Computed values

## Hf-Ni-Sn compound Hf2Ni2Sn (P4/mbm, no. 127), +1.5% axial strain in the [100] direction
GGA-PBE results
lattice constant c: 3.374 Å
density: 11.53 g/cm³
mean distance to the nearest neighbour: 2.638 Å
shortest distance from Ni to its first shell of neighbours: 2.527 Å
longest distance from Ni to its first shell of neighbours: 2.838 Å
mean transverse strain: -0.492 %

## As1 In2 P1 (P-4m2, no. 115), (100) biaxial strain, ε = -2%
DFT-LDA results
lattice constant c: 5.811 Å
density: 5.469 g/cm³
mean distance to the nearest neighbour: 2.531 Å
shortest distance from In to its first shell of neighbours: 2.512 Å
longest distance from In to its first shell of neighbours: 2.585 Å
strain normal to the (100) plane: 1.561 %

## N8 Si5 Zr1 (I-4, no. 82), -1.6% axial strain in the [100] direction
GGA-PBE results
lattice constant c: 6.633 Å
density: 3.817 g/cm³
mean distance to the nearest neighbour: 1.767 Å
shortest distance from N to its first shell of neighbours: 1.709 Å
longest distance from N to its first shell of neighbours: 1.830 Å
mean transverse strain: 0.609 %

## Al1 Ba1 H1 Si1 (P3m1, no. 156), (10-10) biaxial strain, ε = +3%
GGA-PBEsol results
lattice constant c: 5.237 Å
density: 3.764 g/cm³
mean distance to the nearest neighbour: 2.150 Å
shortest distance from H to its first shell of neighbours: 1.759 Å
longest distance from H to its first shell of neighbours: 1.759 Å
strain normal to the (10-10) plane: -1.536 %